crystal & space group & system & method & remark & energy of substitution [eV] \\
\hline
tetragonal MgPd5Te & P4/mmm & iodine substitutional on tellurium (I_Te), sublattice concentration 1/4 & SevenNet-l3i5 (machine-learned potential) & - & 1.34 \\
Hf5TiC6 & P4/mmm & Zr substituting for Hf (site 3 of 3), 1 in 20 & DFT-LDA & doubtful: it includes the strain energy of another functional's geometry & 0.26 \\
Sr3BiO6 & R-3 & Sb substituting for Bi (site 2 of 2), 1 in 4 & rev-vdW-DF2 & - & -1.49 \\
ZrIrSn & P-62c & Al substituting for Sn, 1 in 12 & r2SCAN-L & doubtful: it includes the strain energy of another functional's geometry & -0.61 \\
trigonal Mo2C & P-31m & silver substitutional on molybdenum (Ag_Mo), sublattice concentration 1/18 & GGA-PBEsol & - & 2.51 \\
tetragonal Li2BeSiTe4 & I-4 & cobalt substitutional on lithium (Co_Li) (site 1 of 2), sublattice concentration 1/8 & r2SCAN meta-GGA & - & 2.82 \\
rhombohedral NaN3 & R-3m & carbon substitutional on nitrogen (C_N) (4-fold site), sublattice concentration 1/39 & GGA-PBEsol & - & 3.09 \\
Al4Hf2ZrC6 & R-3m & Zn substituting for Al (site 1 of 2), 1 in 16 & HSE06 hybrid DFT & - & 2.43 \\
hexagonal W2MoS4Se2 & P-6m2 & vanadium substitutional on molybdenum, sublattice concentration 1/4 & HSE06+D3(BJ) & doubtful: it includes the strain energy of another functional's geometry & 0.31 \\
rhombohedral CaZnSbH & R3m & sulfur substitutional on antimony (S_Sb), sublattice concentration 1/8 & SG4 & - & -0.38 \\
tetragonal BaMg8Al4 & I4/mmm & calcium substitutional on magnesium (Ca_Mg) (10-fold site), sublattice concentration 1/32 & HSE06 hybrid DFT & - & 0.36 \\
cubic ScZrRh2 & Fm-3m & indium substitutional on zirconium (In_Zr), sublattice concentration 1/8 & PET-OMAD-S (machine-learned potential) & - & 0.14 \\